Computed values

- InGaZnO4 quenched into the amorphous state at 3 K ps⁻¹, In atom (neighbours O at 2.12, 2.14, 2.15, 2.16, 2.25 and 2.29 Å; nearest metal Ga at 3.17 Å; 4.9 Å from the defect) at an O vacancy holding one H (charge 0; as H on metal; the missing O was bonded to 2 In and 1 Zn; nearest metals In at 1.9 Å, In at 2.1 Å, Zn at 2.1 Å, Ga at 3.3 Å and Zn at 3.4 Å): DFT (r2SCAN) (remark: not checked against measurements; a learned potential made the glass; it may ionize in a larger cell; this method's Ga and In couplings were 30 to 70% too small in two measured radicals; the isotropic part lacks core polarization; this form is never the stable one in HSE06) isotropic ¹¹⁵In hyperfine coupling 253 MHz, principal ¹¹⁵In hyperfine value (smallest in size) 248 MHz, principal ¹¹⁵In hyperfine value (middle in size) 248 MHz, principal ¹¹⁵In hyperfine value (largest in size) 262 MHz